Computed values

crystal & space group & case & theory & remark & result \\
\hline
Hf$_{2}$CrRh(110) surface & P4/mmm & 9.0 Å slab & HISS & - & net magnetic moment μ 0.66 μB per atom \\
BaGaAl & P4/nmm & - & GGA-PBEsol & - & bulk modulus B 29 GPa \\
NaLi$_{2}$Rh$_{3}$S$_{6}$ & R$\bar{3}$ & - & HSE & - & modulus of rigidity (Hill average) 40.00 GPa; isotropic Young's modulus in the Voigt–Reuss–Hill (VRH) scheme 102.2 GPa; mixing enthalpy with respect to P$\bar{3}$m1 LiRhS$_{2}$ and P$\bar{3}$m1 NaRhS$_{2}$ 14.92 meV atom⁻¹; ν$_{VRH}$ 0.277; polycrystalline P-wave velocity 5.349 km/s; v$_{t}$ (polycrystal) 2.969 km/s \\
BaCaZnBi$_{2}$(100) surface & Cmc2$_{1}$ & 9.5 Å slab & vdW-DF3-opt1 & - & E$_{vac}$ − E$_{VBM}$ 3.74 eV \\
Ga$_{2}$S$_{3}$ & I4$_{1}$md & zinc replacing gallium, 1 out of 16 & DFT-LDA & doubtful: it includes the strain energy of another functional's geometry & ΔE$_{sub}$ 1.26 eV \\
Ga2NAs & Pm & neutral As vacancy (site 3 of 3), 24-atom cell & r2SCAN+D3(BJ) & - & density of electronic states g(E) within roughly 0.4 eV on either side of the Fermi level 0.129 states/eV per atom \\
Hf$_{4}$NbZn$_{5}$ & P4/mmm & - & r²SCAN & - & cell parameter a 3.324 angstrom; unit cell dimension c 15.68 angstrom \\
Au$_{3}$Cu(110) surface & Pmmm & 8.1 Å slab & MS-PBEl & - & density of electronic states g(E) within roughly 0.2 eV on either side of the Fermi level 0.363 states/eV per atom \\